Calculated properties

When Cu_6 on fully CH3-terminated Si(111) (one CH3 on each top Si atom) (lowest-energy isomer identified, without surface reaction) is calculated with r2SCAN+rVV10 (remark: this method missed its lab check; an atom lies within the surface; may include a change of the surface itself; includes the cost of raising sunken adatoms to the surface; the program warned about an electronic state), the detachment energy of one atom to an isolated adatom is 0.92 eV. When an In_4 cluster adsorbed on the α-cristobalite SiO2(101) surface at a coverage of 4.9 single silanols/nm² (lowest-energy isomer identified, without surface reaction) is calculated with DFT-PBEsol (remark: the same calculation in r2SCAN+rVV10 missed its lab check; may include a change of the surface itself; a larger cell may hold a lower, longer shape; the flat form isn't level), the detachment energy of one atom to an isolated adatom is 1.69 eV. We ran r2SCAN+rVV10 on a 3-atom Zn cluster on bare TiN(111), ending in Ti (lowest form found, unreacted with the surface) (remark: this method missed its lab check; the program warned about an electronic state; the slab's magnetism may be an artefact) and found that its detachment energy of one atom to an isolated adatom is 0.22 eV.